First-principles data

crystal; space group; system; theory; remark; result
Sr2Pd4As3; I-4m2; -; DFT-HSE06; -; electronic DOS in a window of about ±0.4 eV centered on the Fermi energy 0.299 states/eV per atom
Cu9Zn2Ge; P4/mmm; neutral germanium vacancy (V_Ge), 48 atoms/cell; DFT-r2SCAN; -; electronic DOS in a window of about ±0.4 eV centered on the Fermi energy 0.288 states/eV per atom
SrLa5In6; Immm; neutral Sr-on-La antisite (site 2 of 3), 24-atom cell; r²SCAN+SOC; -; electronic DOS in a window of about ±0.4 eV centered on the Fermi energy 0.640 states/eV per atom
GeSi6C; Amm2; tin incorporated on the silicon sublattice (Sn_Si) (next to 1 C), site fraction 1/24; TASK; -; electronic DOS in a window of about ±0.4 eV centered on the Fermi energy 0.066 states/eV per atom
SrAu2ZnSn; I-4m2; copper incorporated on the zinc sublattice (Cu_Zn), site fraction 1/5; r²SCAN+rVV10; -; electronic DOS in a window of about ±0.4 eV centered on the Fermi energy 0.421 states/eV per atom
LaCoZn; P31m; -; AM05; -; electronic DOS in a window of about ±0.4 eV centered on the Fermi energy 0.821 states/eV per atom
V2CSi; P63/mmc; -; DFT-HSE06; -; electronic DOS in a window of about ±0.4 eV centered on the Fermi energy 0.307 states/eV per atom
Pd2Ni12Ge7; P-6; -; optB88-vdW; -; electronic DOS in a window of about ±0.4 eV centered on the Fermi energy 0.429 states/eV per atom
K2AgCuF6; I4/mmm; neutral fluorine vacancy (V_F), 30 atoms/cell; DFT-PBEsol; -; electronic DOS in a window of about ±0.4 eV centered on the Fermi energy 0.310 states/eV per atom
BaO2F; R3m; -; MS-B86bl; -; electronic DOS in a window of about ±0.4 eV centered on the Fermi energy 0.852 states/eV per atom
TaVCrCo; I4/mmm; -; DFT-PBEsol; -; "electronic DOS in a window of about ±0.4 eV centered on the Fermi energy 0.958 states/eV per atom; spin polarization near the Fermi level 13.19 %; shear modulus (VRH average) 67.05 GPa; VRH Young's modulus 182.3 GPa; largest single-site spin moment (m_max) 0.703 μB; enthalpy of mixing ΔH_mix from the P4/mmm end members Ta2CrCo and V2CrCo 43.25 meV/atom"
Sn2Si3C2Ge3; I-4m2; gallium incorporated on the silicon sublattice (Ga_Si) (next to 4 C), site fraction 1/15; DFT-HSE06; -; electronic DOS in a window of about ±0.4 eV centered on the Fermi energy 0.081 states/eV per atom
Co2Ni2GeSi3; Pm; neutral antisite silicon on the germanium sublattice (Si_Ge), 32 atoms/cell; HISS; -; electronic DOS in a window of about ±0.4 eV centered on the Fermi energy 0.178 states/eV per atom
Sr5Ga5Bi; P-6m2; neutral Bi-on-Ga antisite (12-fold site), 33-atom cell; DFT-HSE06; -; electronic DOS in a window of about ±0.4 eV centered on the Fermi energy 0.306 states/eV per atom
GaB2As2Sb; Cm; -; N12; doubtful: the average over energy may be far from the value at the Fermi level itself, and can even change the other way; electronic DOS in a window of about ±0.4 eV centered on the Fermi energy 0.115 states/eV per atom
Ta4Al2CN; P-3m1; sulfur incorporated on the nitrogen sublattice (S_N), site fraction 1/4; DFT-r2SCAN; -; electronic DOS in a window of about ±0.4 eV centered on the Fermi energy 0.360 states/eV per atom
VMoSb4; Cm; Bi substituting for Sb (next to 2 Mo, 3 Sb and 1 V), 1 in 24; DFT (LDA); -; electronic DOS in a window of about ±0.4 eV centered on the Fermi energy 0.563 states/eV per atom
La4B2N5; C2/m; neutral B vacancy, 33-atom cell; DFT-PBEsol; -; electronic DOS in a window of about ±0.4 eV centered on the Fermi energy 0.134 states/eV per atom
Cu3Sn; P63/mmc; indium incorporated on the copper sublattice (In_Cu), site fraction 1/18; DFT (LDA); -; electronic DOS in a window of about ±0.4 eV centered on the Fermi energy 0.249 states/eV per atom
Ti4RhBi2; C2/c; neutral Ti vacancy, 28-atom cell; HISS; doubtful: the average over energy may be far from the value at the Fermi level itself, and can even change the other way; electronic DOS in a window of about ±0.4 eV centered on the Fermi energy 0.539 states/eV per atom
MnFe2Pt2Ni5; C2/m; molybdenum incorporated on the iron sublattice (Mo_Fe), site fraction 1/6; DFT-HSE06; -; "electronic DOS in a window of about ±0.4 eV centered on the Fermi energy 0.343 states/eV per atom; spin polarization near the Fermi level -7.12 %; total spin moment per cell 42.25 μB; largest single-site spin moment (m_max) 3.902 μB"
Ag9In2Bi; P4/mmm; neutral silver vacancy (V_Ag) (site 2 of 4), 24 atoms/cell; HSE12s; -; electronic DOS in a window of about ±0.4 eV centered on the Fermi energy 0.268 states/eV per atom
ScZr2Fe; P4mm; Ta substituting for Zr (13-fold site), 1 in 16; r²SCAN+SOC; -; electronic DOS in a window of about ±0.4 eV centered on the Fermi energy 0.827 states/eV per atom
Ba2AgZn3In4; P-4m2; -; BEEF-vdW; -; electronic DOS in a window of about ±0.4 eV centered on the Fermi energy 0.550 states/eV per atom
BaMg2AgZn; I4mm; gold incorporated on the silver sublattice (Au_Ag), site fraction 1/9; optB88-vdW; -; electronic DOS in a window of about ±0.4 eV centered on the Fermi energy 0.668 states/eV per atom
B20 PtAl; P213; chromium incorporated on the platinum sublattice (Cr_Pt), site fraction 1/32; DFT-PBEsol; -; "electronic DOS in a window of about ±0.4 eV centered on the Fermi energy 0.196 states/eV per atom; spin polarization near the Fermi level -0.16 %; total spin moment per cell 4.489 μB; largest single-site spin moment (m_max) 3.306 μB"
Ti3TaGa2C2; P3m1; silicon incorporated on the carbon sublattice (Si_C) (next to 6 Ti), site fraction 1/8; vdW-DF3-opt2; -; electronic DOS in a window of about ±0.4 eV centered on the Fermi energy 0.401 states/eV per atom
SrYO; P-1; neutral Sr vacancy (12-fold site), 36-atom cell; HSE12s; -; electronic DOS in a window of about ±0.4 eV centered on the Fermi energy 0.628 states/eV per atom
MgMn2Te4; I41/amd; neutral magnesium vacancy (V_Mg), 28 atoms/cell; DFT-PBEsol; -; "electronic DOS in a window of about ±0.4 eV centered on the Fermi energy 0.576 states/eV per atom; spin polarization near the Fermi level 27.67 %; total spin moment per cell 29.85 μB; largest single-site spin moment (m_max) 3.824 μB"
LaCuO3; Imma; palladium incorporated on the copper sublattice (Pd_Cu), site fraction 1/8; MS-PBEl; -; electronic DOS in a window of about ±0.4 eV centered on the Fermi energy 0.240 states/eV per atom
MgLa2Zn; Fm-3m; neutral Mg vacancy, 32-atom cell; DFT-r2SCAN; -; electronic DOS in a window of about ±0.4 eV centered on the Fermi energy 0.980 states/eV per atom
Pt8Ag; I4/mmm; neutral boron in an interstitial position (B_i), 27 atoms/cell; DFT-HSE06; -; electronic DOS in a window of about ±0.4 eV centered on the Fermi energy 0.792 states/eV per atom